r²SCAN+U shifted to the HSE06 gap predicts that Fe₄OF₇ (Cmc2₁) has a calculated onset above band gap of 0.38 eV, an onset of direct absorption at 10 per μm of 3.34 eV, a direct absorption at 589 nm of 0.00 per μm and an efficiency of an ideal solar cell 0.5 μm thick by direct absorption of 5.6 %. DFT (r2SCAN) predicts that Au₄Pd₃Sr₂ (Fmmm) (remark: elastically unstable) has an elastic constant (C44) of 43.0 GPa, an elastic constant (C55) of -45.7 GPa and an elastic constant (C66) of 34.6 GPa.